Simulation summary

* 1T-RhTe2 [P-3m1]: r²SCAN spin polarization of the current (negative for minority spin) 0.00 %, lowest plasma frequency ωp along any direction 4.41 eV, ωp (maximum over directions) 5.82 eV, resistivity scaling figure of merit ρ0 × λ 12.6 10⁻¹⁶ Ω m², ρ0λ along the optimal transport axis 10.9 10⁻¹⁶ Ω m², resistivity × electron MFP, worst axis 18.5 10⁻¹⁶ Ω m²
* BaIn2Sb4 [Pnma], temperature: 900, bands: hse06, carriers: holes, doping: 19: AMSET without the carriers' screening of phonons (r2SCAN's bands fitted to HSE06's, with spin-orbit coupling) AMSET hole drift mobility at T = 900 K 16 cm² V⁻¹ s⁻¹, AMSET hole mobility along the second-best axis at 900 K 17 cm² V⁻¹ s⁻¹, fraction of hole scattering due to polar phonons in the pure crystal at 900 K 98 %, intrinsic hole–polar-phonon scattering rate at 900 K 135.1 per ps, μh (p = 10¹⁹ cm⁻³, 900 K, AMSET) 15 cm² V⁻¹ s⁻¹, AMSET-predicted p-type electrical conductivity at a carrier density of 10¹⁹ cm⁻³ and T = 900 K 29 S/cm
* SrMg₆MnO₈ (strontium magnesium manganese oxide) [P4/mmm], (112) surface plane: r2SCAN+U ionisation energy 5.15 eV
* CdSc2Se4 [Fd-3m]: HSE calculated min. direct gap 1.35 eV
* CuAlGeS₄ [I4̄]: r2SCAN+D4 volume 20.1 Å³/atom
* Nb5Al2C3 [R-3m]: r2SCAN, from the Fermi surface average Drude plasma frequency 3.30 eV
* CuCd₂GaTe₄ (copper cadmium gallium telluride) [I4̄2m]: r²SCAN formation energy from the elements -0.43 eV per atom
* Zr₄Al₂S (zirconium aluminum sulfide) [C2/m]: r²SCAN density 5.34 g/cc, energy above the lowest-energy combination of other phases 41 meV per atom, cohesive energy 5.53 eV per atom, density of states at the Fermi energy 0.63 per eV per atom